| formula | case | method | shortest bond from adsorbate Sr to surface O [Å] | largest change in Sr-C bond length on adsorption [Å] |
|---|---|---|---|---|
| SrCp2 adsorbed on hydroxylated α-Al2O3(0001), with 15.3 bridging OH per nm² | coverage 0.73 per nm², intact | r2SCAN+rVV10 | 2.66 | 0.170 |